Computed values

formula  space group  method  ΔH$_{mix}$ relative to Cd$_{4}$Se$_{3}$Te (Pm) and Cd$_{4}$S$_{3}$Te (Pm) [meV/atom]  maximum zone-centre vibrational frequency of the computational cell [cm^-1]
ordered CdSe$_{0.5}$S$_{0.25}$Te$_{0.25}$  Pm, no. 6  DFT (LDA)  5.234  266.9